r2SCAN gives YMgGaSn (Pmmm) (remark: metallic, and in good metals electrons carry most of the heat) an electronic thermal conductivity at 300 K from the Wiedemann–Franz law (PBEsol) of 48 W m⁻¹ K⁻¹, a B/G of 1.68, a compressional wave velocity of 4.44 km/s, a speed of sound (transverse waves) of 2.56 km/s, an average elastic wave velocity vm of 2.84 km/s, a Debye temperature of 300 K and a κ_min of 0.67 W m⁻¹ K⁻¹.

r²SCAN+rVV10 gives SeF (P1) a me* of 1.30 m0.

r²SCAN+SOC gives Li2CsBr2Cl (Cmcm) a r2SCAN band gap with spin-orbit coupling of 5.47 eV.

r2SCAN gives ZnAuAgHf (F-43m) a shear modulus G of 24.2 GPa, an elastic modulus of 68.8 GPa, a ν of 0.42, a crystal density of 13.2 g/cc, a modulus of hydrostatic compression of 142 GPa and an elastic anisotropy index Aᵁ of 13.

r2SCAN gives Al4Mg7La3 (C2/m) a La 5d projected DOS at the Fermi level (states/eV per La atom) of 0.77, a La 4f projected DOS at the Fermi level (states/eV per La atom) of 0.061 and an Al 3p projected DOS at the Fermi level (states/eV per Al atom) of 0.37.

r2SCAN gives Sc2Mg3 (R-3m) a magnetization M of 0.17 μB per atom.

r²SCAN+SOC predicts that LiUO5B (P21/c) has a spin splitting of the valence band of 0.00 meV, a k-linear spin-splitting coefficient of the valence band of 0.00 eV Å, a conduction-band spin splitting Δc of 0.00 meV and a linear spin-splitting coefficient of the conduction band of 0.00 eV Å.

r²SCAN+rVV10 shifted to the HSE06 gap gives Bi2Pb3Te6 (R-3m) a n⊥c (λ = 589 nm) of 7.28 and a RI at 589 nm (along c) of 8.52.

r2SCAN predicts that Zn2RhLa (Cmcm) has a nearest-neighbour Rh–Zn distance of 2.61 Å and a nearest-neighbour La–Rh distance of 2.63 Å.

r²SCAN+rVV10 shifted to the HSE06 gap gives In8As7P (F-43m) a static refractive index n(0) of 3.41, an optical dielectric constant of 11.6, a n(589 nm) of 3.79, a direct absorption edge (α = 1 μm⁻¹) of 0.60 eV, a computed absorption threshold measured from the band-gap energy of 0.06 eV and a direct absorption edge (α = 10 μm⁻¹) of 2.11 eV.

r2SCAN predicts that CuZn2Ga (Pmmn) has a reflectance (λ = 450 nm) of 79 %, a reflectance (λ = 550 nm) of 73 %, a reflectance (λ = 633 nm) of 72 % and a reflectance (λ = 650 nm) of 72 %.

r²SCAN+rVV10 gives C12H14Br2I4N2Pb (P21/c) a density of states effective mass of holes of 1.2 m0, an effective valence band density of states (300 K) of 3.1e+19 cm^-3 and a VB1–VB2 splitting of 0.29 eV.

r2SCAN gives Al6Cd4O12Se (I-43m) a band gap pressure coefficient of 45.5 meV/GPa, a computed derivative of the band gap with respect to ln V of -4.91 eV, a computed aV (lowest direct gap) of -5.30 eV and a modulus of hydrostatic compression of 108 GPa.

r2SCAN predicts that HZO (HfZrO4) (P21/c) has a r2SCAN band gap without spin-orbit coupling of 4.28 eV.

r2SCAN gives BiCoLa4 (C2/m) an average Bader charge of La of 0.79 e, an average Bader charge of Co of -1.45 e and an average Bader charge of Bi of -1.72 e.

r²SCAN+U gives Ti8NaO13 (P1) a nearest-neighbour Ti–O distance of 1.82 Å and a nearest-neighbour Na–O distance of 2.51 Å.

r2SCAN gives InHg2Eu (Fm-3m) a Eu 5d projected DOS at the Fermi level (states/eV per Eu atom) of 0.46, a Eu 4f projected DOS at the Fermi level (states/eV per Eu atom) of 0.41, a Hg 5d projected DOS at the Fermi level (states/eV per Hg atom) of 0.014, an In 5s projected DOS at the Fermi level (states/eV per In atom) of 0.11 and an In 5p projected DOS at the Fermi level (states/eV per In atom) of 0.44.

r2SCAN predicts that V3Pd2Pt3 (Immm) has a formation enthalpy of -0.49 eV per atom.

r2SCAN gives GaZn2Ca8 (C2/m) a formation enthalpy of -0.18 eV per atom.

r²SCAN+rVV10 predicts that Sn4TeS3 (Pmn21) has an energy above the convex hull of 88 meV per atom, an atomisation energy per atom of 3.57 eV per atom, a crystal density of 5.18 g/cc and an E_form (SOC) of -0.363 eV per atom.

r²SCAN+U predicts that YCo4Au3O12 (Im-3) has a computed bandgap of 1.45 eV.

HSE06 predicts that RhCuLi2F8 (Cmmm) has a computed bandgap of 1.92 eV.

r²SCAN+U predicts that Mn2LaCaO6 (Pmn21) has an average Bader charge of Ca of 1.61 e, an average Bader charge of La of 2.16 e, an average Bader charge of Mn of 1.90 e and an average Bader charge of O of -1.26 e.

r2SCAN gives CaBaB2O5 (P21/c) a crystal density of 3.74 g/cc. In the lab, it shows a density of 3.759 g/cm³ (single crystal, calculated from X-ray cell, X-ray diffraction).

r2SCAN gives AlPd8Mg2 (C2/m) a volume-normalized absorption cross section of a small nanosphere in water (400–700 nm) of 19 μm²/μm³ and a volume-normalized absorption cross section of a small nanosphere in water (700–1350 nm) of 4.9 μm²/μm³.

r2SCAN gives Ir2SrBaN2 (P-4m2) an electric field gradient Vzz at Ba of -15.8 ×10²¹ V/m², an asymmetry parameter η of the Ba EFG tensor of 0.00, an absolute value of the nuclear quadrupole coupling constant of barium of 90.0 MHz, a highest nuclear quadrupole resonance frequency of barium of 45.0 MHz, an electric field gradient Vzz at Sr of -4.26 ×10²¹ V/m² and an asymmetry parameter η of the Sr EFG tensor of 0.00.

r²SCAN+rVV10 predicts that GaY3Te6 (Cmc21) has a m*h,a of 0.19 m0, a hole effective mass along [001] of 0.84 m0 and a hole effective mass along b of 32 m0.

r2SCAN gives AlAu3Pd4 (I4/mmm) a computed bandgap of 0.00 eV.

r²SCAN+rVV10 gives Sn2MgSe4 (C2) an elastic constant C11 of 33.7 GPa, an elastic constant C12 of 13.3 GPa, an elastic constant C13 of 15.9 GPa, an elastic constant C22 of 20.3 GPa, an elastic constant C23 of 23.2 GPa and an elastic constant C33 of 77.8 GPa.

r²SCAN shifted to the HSE06 gap predicts that potassium cuprate(III) (KCuO2) (Cmcm) has a static refractive index n(0) of 1.87, an optical dielectric constant of 3.50, a n(589 nm) of 1.95, an optical birefringence (λ → ∞) of 0.609, a birefringence at 589 nm of 0.731 and an Abbe no. of 14.

r²SCAN+rVV10 predicts that lithium tetraselenophosphate (Li3PSe4) (P-43m) has a me* (DOS) of 0.69 m0, a NC (300 K) of 1.4e+19 cm^-3, a CB1–CB2 separation of 1.91 eV, a hole effective mass mp* of 1.8 m0, a density of states effective mass of holes of 4.1 m0 and an effective valence band density of states (300 K) of 2.1e+20 cm^-3.

r2SCAN predicts that In2RuMg (Cmcm) has a density of states at the Fermi energy of 0.25 per eV per atom.